Computed values

Formula	Space group	Theory	Theoretical density [g/cc]	ΔE vs. competing phases [meV per atom]	Energy of cohesion [eV/atom]	Density of states at the Fermi level [per eV per atom]
Al2Cu2Ga7GeW4	P-42m	DFT-r2SCAN	10.60	97	4.43	0.17
AgZn2Al	R-3m	DFT-r2SCAN	7.12	38	2.35	0.26